Computed values

1. tetragonal SrCoSi (strontium cobalt silicide) in P4/nmm: r2SCAN+rVV10 λ at the reflectance dip 430 nm, dip reflectance 28 %